F trapped at a vacancy of Al in AuAl2 (Fm-3m) (F next to 1 Al, including the vacancy's formation, F taken from HF with release of H2, removed Al referred to the pure element) was studied in RPBE on rescaled r²SCAN geometries (remark: not checked against measurements), where its heat of solution without zero-point correction equals 1.88 eV.
Zn on Ga's site in InGaZnO4 (P2/m) (with its cations ordered, in its lowest form at each charge) was studied in HSE06 hybrid DFT (remark: the supercell may bias an open shell's anisotropy; not checked against measurements), where its CTL (+1/0) referenced to the valence band edge, cell volume changed hydrostatically by -1.5% equals 0.038 eV, its CTL (+1/0) referenced to the valence band edge, cell volume changed hydrostatically by +1.5% equals 0.138 eV, its defect level E(+1/0) − E$_{v}$, (001) biaxial strain of -2% equals 0.123 eV, its defect level E(+1/0) − E$_{v}$, (001) biaxial strain of +2% equals 0.061 eV, its (+1/0) charge transition level above the VBM at -1% strain under uniaxial stress along [100] equals 0.101 eV and its (+1/0) charge transition level above the VBM at +1% strain under uniaxial stress along [100] equals 0.070 eV.
AlH(N(CH$_{3}$)$_{3}$) on the (111) surface of copper was studied in RPBE//rev-vdW-DF2 (remark: the same calculation in rev-vdW-DF2 missed its lab check; some starts fell apart, so it may be short-lived), where its ΔE$_{form}$ (ref. Al(s), CH$_{4}$(g), NH$_{3}$(g), H$_{2}$(g)) equals 2.80 eV.
A freestanding 0.42-nm-thick (110)-oriented thin film of Pt (Fm$\bar{3}$m) (number of atomic layers N = 3) was studied in r²SCAN on rescaled PBEsol geometries, where its density of states at the Fermi level equals 1.18 states/(eV atom).
Within r²SCAN+rVV10//rev-vdW-DF2, CH3CH2CH2CH3 adsorbed on Ni/Si-terminated NiSi(111) (remark: the same calculation in rev-vdW-DF2 missed its lab check) is found to have an adsorption energy ΔE$_{ads}$ (exothermic negative) of -0.44 eV and a formation energy relative to CH$_{4}$(g) and H$_{2}$(g) of 1.78 eV.
H2 adsorbed on Si(100)-(2×1), with one H on each dimer atom, carrying the product of Si-H* + MoCl5 → Si-MoCl4* + HCl (1.18 nm² cell) was studied in r²SCAN+rVV10 (remark: not checked against measurements), where its ΔE$_{ads}$ for the molecularly adsorbed state (negative = stable) equals -0.03 eV.
an Ag adatom on a free-standing 1H-MoS$_{2}$ monolayer with a single top-side S vacancy, biaxially stretched by 4% (adsorption from the upper side, relaxed) was studied in r²SCAN+rVV10 (remark: this method missed its lab check), where its z − z$_{mid}$, with z$_{mid}$ the mid-plane of the sheet equals 1.94 Å.
Within HSE06 hybrid DFT, calcium on the yttrium site in cubic Y$_{2}$O$_{3}$ (lattice site of multiplicity 8 and Wyckoff letter a, bonded to 6 O, bond lengths averaging 2.28 Å) (remark: a lower state may be missing; a charge may not be stable; not checked against measurements) is found to have a 0–0 transition energy for electron capture starting from charge state 0 of 5.03 eV, a reorganization energy for electron capture by the q = 0 defect of 1.25 eV, an average phonon energy for electron capture in charge state 0 of 48 meV, a lower-bound estimate of the Huang–Rhys parameter S for electron trapping in charge state 0 of 26.2, a classical NMP barrier (e⁻ capture, initial charge state 0) of 2.85 eV and a peak photon energy emitted if electron capture by the 0 charge state is radiative of 3.78 eV.
an interstitial N$_{2}$ molecule in a-InZnO with In:Zn = 2:1 (site beside a cavity, molecular N$_{2}$ when q = 0, metal-bonded through only one N, N–In bond length 2.61 Å, n-type limit with E$_{F}$ at the CBM, vs. N$_{2}$ gas) was studied in HISS (remark: a learned potential made the glass; not checked against measurements; without dispersion; one site in one model), where its defect formation energy E^f[X^q] for q = 0 equals 1.47 eV.
An O atom (bonded to 1 In and 2 Ga; 3.04 Å from the defect) at an O vacancy (charge +2; the missing O was bonded to 3 Ga; nearest metals Ga at 2.1 Å, Ga at 2.6 Å, Ga at 2.7 Å, Ga at 3.1 Å and Ga at 3.4 Å) in amorphous oxide of In and Ga in the atomic ratio 1:5 was studied in LAK on r²SCAN geometries (remark: such values missed their lab check; a learned potential made the glass; includes a lasting rearrangement of the glass), where its ¹⁷O quadrupole coupling constant (C_Q) equals 4.10 MHz.
Within r2SCAN meta-GGA, ruthenium on the zirconium site in monoclinic ZrO$_{2}$ (lowest-energy configuration for each charge state) (remark: not checked against measurements) is found to have a (-/0) CTL above the VBM of 2.25 eV, a linear pressure coefficient of ε(0/-1) − E$_{VBM}$ of 16 meV/GPa and a pressure dependence of the (0/-1) level depth below E$_{C}$, d(E$_{C}$ − E$_{T}$)/dP of -15 meV/GPa.
Within r²SCAN+rVV10, initially unpassivated aluminum (111) surface with fluorine adsorbed to an areal density of 4.8 atoms/nm² (surface area of 0.83 nm² per cell) (remark: a rebuilt layer, which a real surface needn't reach) is found to have a Bader charge averaged over added fluorine atoms that each bind 2 Al and sit over 0.6 Å below one or more of those of -0.95 e and a mean bond length d_F–Al of an added F atom bound to 2 Al with at least one of them over 0.6 Å higher than itself of 1.869 Å.
The etch step (*Ge)2(*SiH)GeH + HF(g) + HF(g) → (*Ge)2(*SiH)GeF + HF(g) + H2(g) (HF replacing H, with a second HF as the proton's relay) on Si$_{0.5}$Ge$_{0.5}$(100)-(2×1) slab with every dimer atom bonded to a single H (surface area of 1.22 nm² per cell) was studied in r²SCAN+rVV10 (remark: not checked against measurements; one random arrangement of the alloy), where its joint adsorption energy of both molecules prior to reaction, with negative values for bound states equals -0.60 eV, its E$_{rxn}$, isolated reactants to isolated products equals -0.38 eV, its energy change from the separated reactants to the products as adsorbed, desorption not included equals -0.91 eV and its co-desorption energy of the two gaseous products equals 0.53 eV.
A surface Ti atom (bonded to 5 N, and to N of the adsorbate; 0.2 Å above the adsorbate-free surface's top heavy atom) beside intact adsorbed NO on clean TiN(100) slab (θ = 0.86 nm⁻²) was studied in RPBE ΔSCF on r²SCAN+rVV10 geometries (remark: its lab check passed, but had no case like this; its calibration, in a metal, may not carry over), where its Ti 2p3/2 binding energy (referenced to the Fermi level, calibrated to one measured line) equals 454.61 eV.
interstitial O at the coincidence interface of tetragonal WSi$_{2}$(110) with N-terminated TiN(111) (1 solute per 0.71 nm², 4:9 surface unit cell match, twist angle 0.2°, TiN strain 1.2% and 0.4%) was studied in r2SCAN meta-GGA (remark: not checked against measurements; an idealized interface, with no sites tried inside the TiN), where its fracture-surface segregation energy of an interstitial solute relative to bulk WSi$_{2}$, solute on the TiN side (negative if bound) equals -2.14 eV.
HfIrGe (Pnma) (r2SCAN cell and atomic positions, with c > a > b) was studied in r²SCAN + SOC + Boltzmann transport with a constant mean free path (remark: the same calculation in r2SCAN missed its lab check; the mean Hall coefficient's sign depends on the scattering that is assumed), where its ordinary Hall effect (OHE) coefficient in a weak a-axis magnetic field at 295 K (negative for electrons) equals -1.75 ×10⁻¹⁰ m³/C, its initial slope dρ_H/dB of the ordinary Hall resistivity for B ∥ b at 295 K (negative if electron-like) equals 0.749 ×10⁻¹⁰ m³/C, its R$_{H}$ (ordinary, B → 0, B ∥ c, T = 295 K, negative if electron-like) equals -1.71 ×10⁻¹⁰ m³/C and its ordinary Hall effect (OHE) coefficient averaged over orientations at 295 K (weak field, negative for electrons) equals -0.905 ×10⁻¹⁰ m³/C.